Computed values

Task: estimate the r²SCAN+rVV10 result for the band of the symmetric N-H stretch of weakly hydrogen-bonded NH2 bonded to Si (2 modes per cell) at the reacting site before the step N-H* + SiMe2(NMe2)2 → N-SiMe(NMe2)2* + CH4 on β-Si3N4(0001) with 6.0 NH2 and 6.0 NH per nm² (1.5 nm² cell).
Answer: mean length of the stretching bonds 1.011 Å, Cartesian force constant between the bond's two atoms (along the bond) 41.9 eV/Å² and hydrogen-bond length from H to N 2.24 Å

Task: estimate the r²SCAN+rVV10 result for the band of the antisymmetric N-H stretch of NH2 bonded to Hf and Si (one mode per cell) at the reacting site after the step N-H* + HfCl4 → N-HfCl3* + HCl on (NH₂ + H)/Si(100)-(2×1) with one pair on every dimer and all pairs oriented alike along the row (1.2 nm² cell) (remark: the product may have lower forms).
Answer: mean length of the stretching bonds 1.020 Å and Cartesian force constant between the bond's two atoms (along the bond) 39.3 eV/Å²

Task: estimate the r²SCAN+rVV10 result for the band of the Si-O stretch of O bonded to Hf and Si (mixed with the Hf-O stretch of O bonded to Hf and Si; motion of the slab's own bonds; one mode per cell) at the reacting site before the step O-Hf(C5H5)(NMe2)2* → O-HfH(C5H5)(NMe2)* + MeN=CH2 (earlier: HfCp(NMe2)3 binds at O-H and loses NMe2 as HNMe2) on SiO₂(101) (α-cristobalite, 4.9 single silanols/nm²) (1.6 nm² cell).
Answer: mean length of the stretching bonds 1.598 Å, Cartesian force constant between the bond's two atoms (along the bond) 27.9 eV/Å² and share of the named motion in the band 59 %